Calculated properties

We ran r2SCAN on a v_O^{×} center in triclinic Hf7TiO16 in P1, triclinic (lattice site 1a (0.59 0.86 0.24), μ_O at the O-rich limit) and found that its defect formation energy is 5.93 eV. We ran r2SCAN+rVV10 on the (10-1) surface plane of monoclinic BiSb3S6 in P21/m, monoclinic (terminated by Sb over S and S) and found that its surface energy σ is 0.29 J m-2. We ran r2SCAN+rVV10 on monoclinic CsHg5Cl11 in C2/m, monoclinic and found that its depth of the monolayer conduction band minimum below the vacuum level is 3.97 eV, its layer height h from lowest to highest nucleus is 6.32 Å, its repeat distance per layer in the bulk is 6.99 Å and its shortest interatomic distance between layers is 3.10 Å. When monoclinic YCrI6 in C2, monoclinic is calculated with r2SCAN+U+rVV10, the size of the spin moment per chromium atom with spin-orbit interaction included is 3.22 Bohr magnetons and the net μ_spin (SOC) is 3.02 μB per formula unit. When a v_Te center in tetragonal AgMg2AlTe4 in I-42m, tetragonal is calculated with HSE06, the (2+/0) thermodynamic transition level above the valence band edge is 0.98 eV, the (2+/0) thermodynamic transition level below the conduction band edge is 1.69 eV, the (0/-) thermodynamic transition level above the valence band edge is 1.95 eV, the (0/-) thermodynamic transition level below the conduction band edge is 0.72 eV, the (-/2-) thermodynamic transition level above the valence band edge is 2.45 eV and the (-/2-) thermodynamic transition level below the conduction band edge is 0.22 eV. We ran HSE06 on a Se_Zn center in cubic Zn4TeSe3 in P-43m, cubic and found that its (2+/+) thermodynamic transition level above the valence band edge is 0.12 eV, its (2+/+) thermodynamic transition level below the conduction band edge is 2.01 eV, its (+/0) thermodynamic transition level above the valence band edge is 0.37 eV, its (+/0) thermodynamic transition level below the conduction band edge is 1.76 eV, its (0/2-) thermodynamic transition level above the valence band edge is 1.59 eV and its (0/2-) thermodynamic transition level below the conduction band edge is 0.54 eV. When a randomly mixed alloy of Bi2Sb6Te9 in R-3m, rhombohedral is calculated with r2SCAN+rVV10, the ΔE_f is -0.14 eV atom⁻¹. When the (01-1) surface plane of triclinic CuSb6O8(SO4)2 in P-1, triclinic (terminated by O over OS) is calculated with r2SCAN+rVV10, the offset of occupied surface levels above the VB edge is 0.10 eV and the direction-averaged surface stress (tensile positive) is 0.9 N/m.